According to PBEsol, Pd8SiS in P-4, tetragonal (wavelength: 633, thickness: 10) has an average 400–700 nm optical absorption per particle volume for a small spherical nanoparticle in water of 19.3 μm² per μm³, an average 700–1350 nm optical absorption per particle volume for a small spherical nanoparticle in water of 4.6 μm² per μm³ and an average interband ε_2 from 800 to 2500 nm of 48.3.

At the r2SCAN level, Li2Ba3Mg2Ga8N12 in Cm shows a cell volume per atom of 13 Å³/atom.

According to r2SCAN+U, HfVO3 in Cmcm, orthorhombic has a net magnetic moment μ of 0.0 Bohr magnetons per atom.

According to r2SCAN, Ti3Si in I-4, tetragonal has a formation enthalpy of -0.5 eV atom⁻¹.

At the r2SCAN level, ScIr(BO3)2 in R-3 shows a mass per unit volume of 6.11 g/cm^3, an energy relative to the most stable decomposition products of 74 meV per atom and an atomisation energy per atom of 6.48 eV atom⁻¹.

At the r2SCAN+U level, CuZnO2 in P-4m2, tetragonal (remark: the magnetic order is undecided) shows a largest atomic magnetic moment of 0.68 Bohr magnetons, a magnetization of 0.27 T and an energy advantage of parallel spin alignment over the best alternative arrangement of 0.0 meV per magnetic atom.

At the r2SCAN level, ZnSiF6 in R-3 (temperature: 300) shows a κ_ph ∥ c (300 K, BTE, r2SCAN) of 6.12 W/mK.

According to r2SCAN, Sc4GaGe3O4(112) in P-42m, tetragonal has a surface energy σ of 1.0 J m-2.

According to r2SCAN, ordered Zr0.75Ti0.25N in Pm-3m, cubic has a cell volume per atom of 12 Å³/atom.

According to r2SCAN, MnHg2In4Sn2 in P2/m, monoclinic has a formation enthalpy of 0.0 eV atom⁻¹.

At the PBEsol, with HSE06's band energies level, W4Te2Se3S3 in R3m, rhombohedral (carriers: holes) (remark: not converged) shows a μ_h along c (tetragonal, trigonal or hexagonal) of 130 cm²/Vs.

According to r2SCAN+U, GaMoO3 in R3m, rhombohedral has a mass per unit volume of 6.34 g/cm^3.

According to r2SCAN, Zr4Tc in I4/m, tetragonal has a bulk modulus of 108 GPa.

According to r2SCAN, for the best-conducting or the mean polarisation, CaLaAg2O4 in P4/mmm, tetragonal has an interband onset energy (interband ε₂ = 1, best-conducting or average polarisation) of 2.67 eV and an E_pl of the lowest plasmon mode (best-conducting or average polarization) of 1.91 eV.

According to r2SCAN, Sc4HO3 in Pm-3m, cubic has a formation enthalpy of -2.4 eV atom⁻¹.

At the PBEsol level, WRe3C2 in P6_3/mmc, hexagonal shows a bulk modulus of 410 GPa.

According to r2SCAN, YMg9 in R-3m, rhombohedral has a frequency of the highest optical mode at q = 0 neglecting LO–TO splitting of 263 1/cm, a lowest optical phonon frequency of 38 1/cm and a frequency ω for in-phase motion of yttrium and its periodic copies of 72 1/cm.

According to r2SCAN+rVV10, DySi3O in P2_1/m, monoclinic has a r2SCAN phonon thermal conductivity in the a direction at 300 K from Boltzmann transport theory of 10.76 W/mK, a component of the lattice thermal conductivity tensor along b at 300 K (DFT-r2SCAN, BTE) of 18.92 W/mK, a κ_ph ∥ c (300 K, BTE, r2SCAN) of 2.46 W/mK, a phonon mean free path at 50% cumulative lattice thermal conductivity at 300 K (BTE, r2SCAN) of 41.9 nm, a κ_L (avg., isotopically pure, 300 K, r2SCAN-BTE) of 10.82 W/mK and a 4-phonon to total scattering rate ratio for heat-carrying modes (phonon BTE, r2SCAN, 300 K) of 5.6 %.

At the r2SCAN+rVV10 level, Ca2HfN2 in R-3m shows a mass per unit volume of 5.65 g/cm^3, an energy relative to the most stable decomposition products of 88 meV per atom, an atomisation energy per atom of 5.57 eV atom⁻¹ and an electronic DOS g(E_F) of 0.31 per eV per atom.

At the PBEsol level, SrPd2Al2 in I4/mmm, tetragonal shows a mass per unit volume of 5.86 g/cm^3, an energy relative to the most stable decomposition products of 74 meV per atom and an electronic DOS g(E_F) of 0.54 per eV per atom.

According to r2SCAN+rVV10, BeGaAsTe(100) in Pmn2_1, orthorhombic has a surface energy σ of 0.7 J m-2.

According to r2SCAN, Li2MgNiO4 in P2/c, monoclinic has a formation enthalpy of -2.0 eV atom⁻¹.

At the r2SCAN level, RuVO4 in P-42_1m, tetragonal shows a cell volume per atom of 10 Å³/atom.

According to Meep, on r2SCAN with the gap of HSE06, Sr3Mg2CdZn3Sb6 in P31m, trigonal (remark: a lower bound) has a wire-grid polarizer extinction ratio at 365 nm of 67.6 dB.